First-principles data

Task: estimate the BEEF-vdW result for a free-standing 2D crystal of monoclinic NbMo3S4Se4 [Cm, No. 8] (2L).
Answer: DOS within ~0.2 eV of EF 0.342 states/eV per atom

Q: What does r2SCAN give for the (110) surface of Ti2InGa [P4/mmm] (6.1 Å film)?
A: The DOS within ~0.2 eV of EF is 1.154 states/eV per atom.

Q: What does r2SCAN+D3(BJ) give for tetragonal Be4B [P4/nmm, No. 129]?
A: The DOS within ~0.2 eV of EF is 0.082 states/eV per atom.

Task: estimate the HSE12s result for the (001) surface plane of orthorhombic Sc3BiTe2 [Immm, No. 71] (6.2 Å thick film).
Answer: DOS within ~0.2 eV of EF 0.392 states/eV per atom

Q: What does PBEsol give for the (100) surface plane of tetragonal TbRh2B2C [I4/mmm, No. 139] (7.5 Å thick film)?
A: The DOS within ~0.2 eV of EF is 1.343 states/eV per atom, the spin polarization near the Fermi level is -75.34 % and the maximum local spin moment is 5.879 Bohr magnetons.

Q: What does LDA give for the (10-10) surface of Ta2Ni3Al [P63/mmc] (4.2 Å film) (remark: doubtful: the result may owe much to the strain of another method's geometry)?
A: The DOS within ~0.2 eV of EF is 1.178 states/eV per atom.

Q: What does HSEsol+SOC give for LaTaSi3 [P63/mmc]?
A: The DOS within ~0.2 eV of EF is 0.319 states/eV per atom.

Task: estimate the r2SCAN result for the (110) surface plane of tetragonal Rh3CoGa4 [P4/mmm, No. 123] (10.5 Å thick film) (remark: doubtful).
Answer: DOS within ~0.2 eV of EF 0.385 states/eV per atom, spin polarization near the Fermi level -8.60 % and maximum local spin moment 1.123 Bohr magnetons

Q: What does r2SCAN give for tetragonal MnFe8 [I4/mmm, No. 139]?
A: The DOS within ~0.2 eV of EF is 0.490 states/eV per atom, the spin polarization near the Fermi level is 5.65 % and the maximum local spin moment is 2.530 Bohr magnetons.

Q: What does LDA give for fluorite-type PtSn2 [Fm-3m, No. 225]?
A: The DOS within ~0.2 eV of EF is 0.355 states/eV per atom and the average band velocity magnitude at EF is 8.810 10⁵ m/s.

Task: estimate the HSE06 result for the (100) surface of Ti2ZnSn [I4/mmm] (6.0 Å film).
Answer: DOS within ~0.2 eV of EF 0.636 states/eV per atom

Task: estimate the PBEsol result for the (11-20) surface plane of trigonal PdAu3Sn6 [P3m1, No. 156] (6.8 Å thick film).
Answer: DOS within ~0.2 eV of EF 0.442 states/eV per atom